{"compound": "BiSb3Ge2O10", "space_group": "P1", "method": "MACE-MPA-0 (machine-learned potential)", "atomic volume [Å3/atom]": 15.6}